First-principles data

Crystal; Symmetry; Method; E_surf [J m-2]
brownmillerite Ca₂MnAlO₅(411); -; DFT-r2SCAN; 1.45
hexagonal Hf₂CSe(0001); P6₃/mmc, #194; DFT-r2SCAN; 1.37